| formula | space group | theory | result |
|---|---|---|---|
| Ga4O16Pd5 | No. 12 | HSE06 | computed band gap 3.1 eV |
| HfNbO4 | No. 65 | r2SCAN+rVV10 | energy of formation -3.2 eV per atom |
| AgBa4HgSbSn (11-20) | No. 160 | r2SCAN+rVV10 | surface energy 0.6 J/m² |
| ordered CdTe0.5S0.5 (112) | No. 115 | r²SCAN | surface energy 0.3 J/m² |
| ordered Hg0.5Cd0.5Te | No. 65 | r2SCAN+rVV10 | net moment 0.0 μB per atom |
| Ruddlesden-Popper Mn2O7Sr3 | - | r²SCAN | energy of formation -2.7 eV per atom |
| Al4LiPt2 | No. 123 | r²SCAN | volume 15 Å³ per atom |
| Mo2O6W | No. 162 | r2SCANh | energy of formation -2.1 eV per atom |